DFT results

Crystal, Space group, System, Method, Remark, Result
IrNiGeSi, Pmn2_1, -, DFT (PBEsol), -, electron-phonon resistivity at 300 K 48.4 μΩ cm
YRh3Al2, P6/mmm, -, DFT (PBEsol), -, "C33 289.1 GPa; C44 79.80 GPa; Drude plasma energy ħω_p averaged over directions 4.940 eV; bare in-plane plasma frequency ωp,ab 2.939 eV; free-carrier plasma energy in the c direction 7.478 eV; mean ρ0 × λ over crystal directions 12.18 10⁻¹⁶ Ω m²"
VCr7, Pm-3, -, SevenNet-0 (machine-learned potential), -, K0 238 GPa
KTlI2, R3m, -, DFT (PBEsol), -, formation enthalpy -1.16 eV/atom
Co4Nb3V, I4/mmm, -, DFT (PBEsol), -, density of states N(E) averaged over approximately EF ± 0.4 eV 1.144 states/eV per atom; G_Hill 63.87 GPa; Young's modulus (Voigt–Reuss–Hill average) 175.3 GPa; highest phonon frequency at q = 0 for the cell used in the calculation 294.6 cm⁻¹; excess enthalpy over a mechanical mixture of P4/mmm CoV and P4/mmm CoNb 28.53 meV/atom; Voigt-Reuss-Hill Poisson ratio ν_VRH 0.372
VFe3, Pm-3m, -0.5% uniaxial strain along [111], r2SCAN-L, doubtful, atomic volume 11.8 Å^3/atom
V2ReCuAs2, Imma, -, DFT-LDA, doubtful: it includes the strain energy of another functional's geometry, excess enthalpy over a mechanical mixture of P4/nmm VCuAs and P4/nmm VReAs -50.61 meV/atom
YInSc2Ga2N6, Cm, -, vdW-DF, -, computed minimum vertical band gap 1.941 eV